- Sc3InAl4N8 (space group Pm, monoclinic), neutral aluminum vacancy (site 3 of 4), 48-atom supercell: r2SCAN total magnetization of the cell 3 μ_B, maximum spin magnetic moment on a single atom 0.564 μ_B
- TiTaCo2Al4 (space group P4mm, tetragonal): HSE06 density of electronic states g(E) within roughly 0.4 eV on either side of the Fermi level 0.408 states/eV per atom, G_Hill 89.35 GPa, E_Hill 221.7 GPa, C11 257.8 GPa, C12 120.8 GPa, C13 73.05 GPa
- HfNi2Ru4Zn (space group Amm2, orthorhombic): r2SCAN density of electronic states g(E) within roughly 0.4 eV on either side of the Fermi level 0.906 states/eV per atom, G_Hill 75.87 GPa, E_Hill 204.1 GPa, energy relative to the composition-weighted average of HfNi6Zn and HfRu6Zn in their P-6m2 forms -1.003 meV/atom, Poisson's ratio (Voigt–Reuss–Hill average) 0.345, longitudinal sound velocity v_l (polycrystalline) 5.251 km s⁻¹
- FeZrBr6 (space group C2/m, monoclinic), chromium replacing iron, 1 of 4 replaced: LDA (remark: doubtful: it includes the strain energy of another functional's geometry) substitution energy -0.55 eV
- Rb2Tl4TaNbSe8 (space group P-42m, tetragonal): HLE16 optical absorption threshold at 10 per micron 2.387 eV, 589 nm reflectivity 23.58 %, n at 589 nm 2.888, imaginary part of the refractive index at 589 nm 0.005, n at 193 nm 1.446, imaginary part of the refractive index at 193 nm 1.875
- K2AgBi (space group Cmcm, orthorhombic): TASK calculated max. energy gap near E_F 2.147 eV, calculated highest occupied to lowest unoccupied eigenvalue gap 2.147 eV
- indium(I) selenide (space group P-3m1, trigonal), (0001)-oriented surface, 11.1 Å thick layer: LDA work function Φ 3.67 eV
- Sr3Nb4O12 (space group Im-3, cubic), neutral niobium vacancy, 38-atom supercell: r2SCAN density of electronic states g(E) within roughly 0.4 eV on either side of the Fermi level 0.244 states/eV per atom
- Sc4Ge2O (space group I4/mmm, tetragonal): MS-B86bl density of electronic states g(E) within roughly 0.4 eV on either side of the Fermi level 0.739 states/eV per atom
- Ti3Cu2Al4 (space group C2/m, monoclinic): PET-OMAD-S (machine-learned potential) (remark: without LO-TO splitting) highest optical phonon frequency at Γ 414 cm⁻¹
- SrLaIr2Ga2 (space group P-3m1, trigonal), platinum replacing iridium, 1 of 8 replaced: r2SCAN substitution energy -0.95 eV
- Ti2WSi2 (space group P4/mbm, tetragonal), (101)-oriented surface, 10.6 Å thick layer: PBEsol density of electronic states g(E) within roughly 0.2 eV on either side of the Fermi level 0.563 states/eV per atom
- GaAl2PSb2 (space group Cm), (010) surface, 6.3 Å film: PET-OMAD-S+D3(BJ) (machine-learned potential) surface formation energy 0.93 J m⁻²
- GaAl3P2As2 (space group R3m, rhombohedral), neutral phosphorus vacancy (next to 3 Al and 1 Ga), 32-atom supercell, referenced to the pure elements: PBEsol E_f 3.81 eV
- MoW3Te8 (space group Imm2, orthorhombic), bismuth replacing tellurium (site 2 of 4), 6.25% Bi-doped: r2SCAN+rVV10 lattice parameter a 3.548 Å, cell parameter along the b axis 28.62 Å, c-axis lattice parameter 6.121 Å, doped-site bond distance d_avg, averaged over the 3 nearest neighbours 2.860 Å, volumetric strain based on volume per atom 0.299 %
- Ti2Ru3Ni2Al3 (space group P4mm, tetragonal), platinum replacing nickel (next to 4 Al, 4 Ni, 2 Ru and 4 Ti), 1 of 8 replaced: r2SCAN substitution energy -1.12 eV
- In6GaBi (space group P4/mmm, tetragonal): LDA density of electronic states g(E) within roughly 0.4 eV on either side of the Fermi level 0.447 states/eV per atom
- L12 Pt3Ag (space group Pm-3m, cubic), rhodium replacing silver, 1 of 8 replaced: HSEsol density of electronic states g(E) within roughly 0.4 eV on either side of the Fermi level 0.691 states/eV per atom
- Co3Si (space group P63/mmc, hexagonal), rhenium replacing cobalt, 1 of 18 replaced: r2SCAN substitution energy 0.49 eV
- Al5P4Sb (space group Cm, monoclinic), (010)-oriented surface, 7.9 Å thick layer: PET-OMat-S (machine-learned potential) surface formation energy 0.74 J m⁻²
- BaYb2NiO5 (space group Immm, orthorhombic), (100)-oriented surface, 3.7 Å thick layer: PBEsol+SOC (remark: 4f moments left out) maximum spin magnetic moment on a single atom 1.449 μ_B, max. abs. orbital moment on a single atom 0.149 μ_B
- La5Sn3O (space group P63/mcm, hexagonal): r2SCAN lattice parameter a 9.458 Å, c-axis lattice parameter 6.808 Å
- Ba5ZnIn2 (space group Pbam), (010) surface, 14.1 Å film: r2SCAN+SOC (remark: doubtful: it includes the strain energy of another functional's geometry) surface formation energy 0.32 J m⁻²
- Ca2MgAl3 (space group R-3m, rhombohedral), tin replacing aluminum, 1 of 24 replaced: PBEsol substitution energy -0.55 eV